Calculated properties

formula, symmetry, functional, MCA constant [MJ/m³], magnetocrystalline anisotropy energy [meV per magnetic atom]
Al4PtCo3, "P4/mmm, no. 123", r²SCAN with spin–orbit coupling, -3.71, -0.76